Computed values

optB88-vdW run on BN (P63/mmc), ε_biax = +1.2% in the (0001) plane (remark: doubtful) finished: hole eff. mass (directional harmonic avg.) = 1.196 m₀
GLLB-SC run on GaAlBN3 (P3m1), at p = 3 GPa finished: hole eff. mass (directional harmonic avg.) = 0.806 m₀
PBEsol run on HfTiZr2O8 (I-42m), ε_biax = +2% in the (100) plane finished: hole eff. mass (directional harmonic avg.) = 1.681 m₀, elastic strain energy = 9.100 meV atom⁻¹, direction-averaged in-plane stress σip (positive for tension) = 6.662 GPa
PBE run on hexagonal LiZnSb (P63mc), at 6 GPa finished: hole eff. mass (directional harmonic avg.) = 0.167 m₀
PBE+D3(BJ) run on ordered GaTe0.5Se0.5 (P3m1), ε_biax = -2.4% in the (0001) plane finished: hole eff. mass (directional harmonic avg.) = 0.288 m₀, elastic strain energy = 10.11 meV atom⁻¹, direction-averaged in-plane stress σip (positive for tension) = -2.507 GPa
PBE run on BaSrZrTiO6 (Pmm2), +1.5% uniaxial strain along [001], other dimensions held (remark: doubtful) finished: hole eff. mass (directional harmonic avg.) = 1.358 m₀
rSCAN run on SnGeSi2O8 (Pmmm), +1.6% [010] uniaxial strain finished: hole eff. mass (directional harmonic avg.) = 1.463 m₀, elastic strain energy = 3.417 meV atom⁻¹, uniaxial stress (tension positive) = 7.738 GPa
MS2 run on W3MoO12 (I4mm), -0.8% uniaxial strain along [001] (remark: doubtful) finished: hole eff. mass (directional harmonic avg.) = 1.652 m₀
PBEsol run on NaMnAs (P4/nmm) (remark: doubtful: the gap is so narrow that the bands may be inverted) finished: hole eff. mass (directional harmonic avg.) = 0.376 m₀
PBE run on SiWO5 (I4mm), at p = 1.5 GPa (remark: doubtful) finished: hole eff. mass (directional harmonic avg.) = 1.389 m₀
PBEsol+D3(BJ) run on InGaSe2 (R3m) finished: hole eff. mass (directional harmonic avg.) = 0.121 m₀
PBE run on HfTi3O8 (Cm), -1.5% biaxial strain in the (100) plane, other dimensions held (remark: doubtful) finished: hole eff. mass (directional harmonic avg.) = 4.610 m₀, elastic strain energy = 7.708 meV atom⁻¹